Simulation summary

r²SCAN gives tetragonal GeC (space group P4₂/mnm, No. 136) an a-axis lattice constant of 5.572 Å, a unit cell dimension c of 3.221 Å, a ρ_calc of 5.622 g/cm^3, a nearest-neighbor distance averaged over all atoms of 1.951 Å and a mean Ge–neighbor distance (4 nearest neighbors) of 1.979 Å.
SevenNet-0 (machine-learned potential) gives monoclinic Ag₂Ga₂SSe₃ (space group C2, No. 5) (+1.6% (001) biaxial strain) an E_strained − E_unstrained of 2.334 meV per atom and an average in-plane normal stress (+ tensile, − compressive) of 0.950 GPa.
PET-OMat-S (machine-learned potential) predicts that tetragonal SnSi₂ (space group I-4m2, No. 119) has a V/N of 25.1 Å³/atom.
LDA predicts that cubic TaNi₂Sn (space group Fm-3m, No. 225) has a V/N of 13.9 Å³/atom.
HSE predicts that orthorhombic Mg₆CdO₇ (space group Immm, No. 71) (in the Mg₆ZnO₇ lattice) has a theoretical band gap of 4.47 eV.
optB86b-vdW+U predicts that rhombohedral SrIrGe₂ (space group R-3m, No. 166) has a density of states within about 0.2 eV of the Fermi energy of 0.592 states/eV per atom and a mean magnitude of the group velocity on the Fermi surface of 4.142 10⁵ m/s.
r²SCAN predicts that hexagonal Zr₄N₂SbS (space group P-6m2, No. 187) has a V/N of 16.2 Å³/atom.
HSE gives TiAl (space group P63/mmc) a density of states within about 0.2 eV of the Fermi energy of 0.699 states/eV per atom and a mean magnitude of the group velocity on the Fermi surface of 4.592 10⁵ m/s.
HISS+SOC gives tetragonal AuCuInGaTe₄ (space group I-4, No. 82) an electron effective mass of 0.07 mₑ.
HSE predicts that monoclinic Cu₂SiS₃ (shear strain of +5.4% between the [010] and [100] directions) has a min. optical phonon freq. at Γ (imag. as negative) of 62.92 cm^-1.
HSE gives PtAl3 (space group R-3m) a density of states within about 0.2 eV of the Fermi energy of 0.198 states/eV per atom and a mean magnitude of the group velocity on the Fermi surface of 8.285 10⁵ m/s.
r²SCAN gives tetragonal TiRhZn (space group P4mm, No. 99) a phonon-limited in-plane resistivity ρab at 300 K of 39.08 micro-ohm cm, a c-axis resistivity due to electron-phonon scattering at 300 K of 315.8 micro-ohm cm, an electron-phonon coupling parameter of 0.392 and an electron mean free path at 300 K of 7.508 nm.